DFT results

Cd3 Cr2 O7 (#63)
functional: PBE+U
largest spin moment on one atom: 2.170 μB

Al5 In1 Sb6 (#25)
functional: PBE
hole mass (harmonic mean over directions): 0.175 m_e

Ge1 Na2 O3 (#36), +2.25% biaxial strain parallel to (001)
functional: SevenNet-l3i5 (machine-learned potential)
energy relative to the unstrained cell: 4.811 meV/atom
mean in-plane stress, positive in tension: 2.273 GPa

In2 O6 Si1 Sn1 (#87)
functional: PBEsol
density of states within about 0.2 eV of the Fermi level: 0.280 states/eV per atom